Simulation summary

Task: estimate the hybrid DFT (HSE06) result for CuBSeS [Cc].
Answer: computed band gap 2.37 eV

Task: estimate the r²SCAN with spin-orbit coupling in second variation result for LaMnC [P4/nmm].
Answer: r2SCAN orbital moment on the atom with the largest magnetic moment 0.015 μ_B

Q: What does r²SCAN+rVV10 give for MoMnRu6 [P-6m2]?
A: The mass per unit volume is 11.54 g/cm3, the energy relative to competing phases is 41 meV/atom, the E_coh per atom is 6.22 eV/atom and the D(EF) is 0.62 per eV per atom.

Task: estimate the DFT (r2SCAN) result for Mn4Os2Zn2C (001) [#123].
Answer: E_surf 1.57 J/m2

Task: estimate the r²SCAN+rVV10 result for Sb2SiTe5 [#1].
Answer: mass per unit volume 5.87 g/cm3, energy relative to competing phases 63 meV/atom, E_coh per atom 2.93 eV/atom and D(EF) 0.22 per eV per atom

Task: estimate the DFT (r2SCAN) result for BeZnP2 [#29].
Answer: cell volume per atom 16.2 Å³/atom

Task: estimate the DFT (r2SCAN) result for CaBi2TeSe3 [R3m].
Answer: cell volume per atom 30.6 Å³/atom

Q: What does DFT (r2SCAN) give for LiMn4C3 [#123] (remark: the magnetic order is undecided)?
A: The magnetization M is 0.00 μB per atom.

Task: estimate the DFT (r2SCAN) result for Ca2TaWO6 (011) [#14].
Answer: E_surf 1.32 J/m2

Task: estimate the the RPA on formation and cohesion (on r²SCAN's orbitals) result for Sr2Sb [#139].
Answer: E_f (RPA) -1.01 eV/atom and E_coh (RPA) 2.94 eV/atom

Q: What does DFT (r2SCAN) give for manganese titanate-II?
A: The μ_0M (r2SCAN) is 0.00 T.

Task: estimate the hybrid DFT (HSE06) result for TiTa3WB5O20 [#44].
Answer: Young's modulus calculated with HSE06 437 GPa, shear modulus (HSE06) 174 GPa and bulk modulus 299 GPa

Q: What does r²SCAN+U give for CrTi2O6 [#136]?
A: The magnetization M is 0.22 μB per atom.

Task: estimate the hybrid DFT (HSE06) result for Fe3MoO6 [#148] (remark: the magnetic order is undecided).
Answer: highest magnetic moment on any atom 4.00 μ_B and μ0M 1.28 T

Q: What does DFT (r2SCAN) give for Cs12C2Te5 [#189]?
A: The cell volume per atom is 49.0 Å³/atom.

Q: What does DFT (r2SCAN) give for Rb2SrBeH6 [#2]?
A: The mass per unit volume is 2.64 g/cm3, the energy relative to competing phases is 38 meV/atom and the E_coh per atom is 2.53 eV/atom.

Q: What does DFT (r2SCAN) give for Li5N [#191]?
A: The mass per unit volume is 0.77 g/cm3, the energy relative to competing phases is 77 meV/atom, the E_coh per atom is 2.33 eV/atom and the D(EF) is 0.22 per eV per atom.

Q: What does DFT (r2SCAN) give for the (110) surface of TaNb4Ni4P4 [I4/m] (no spin)?
A: The E_surf is 2.09 J/m2.

Task: estimate the r²SCAN+U result for Ni2ScNbO6 [#129].
Answer: cell volume per atom 13.8 Å³/atom

Q: What does r²SCAN+U give for Li2Mn3SiO6 [#157]?
A: The mass per unit volume is 3.53 g/cm3.

Q: What does DFT (r2SCAN) give for Li4Fe3CoAs4 [#111]?
A: The highest magnetic moment on any atom is 2.81 μ_B and the μ0M is 0.06 T.

Task: estimate the DFT (r2SCAN) result for BaBeO2 [Cmce].
Answer: bulk modulus B0 107 GPa

Task: estimate the DFT (r2SCAN) result for Ta2Ir5Si [#123].
Answer: enthalpy of formation -0.58 eV/atom

Task: estimate the r²SCAN+rVV10 result for Ag2Be2SnS5 [#5].
Answer: cell volume per atom 19.4 Å³/atom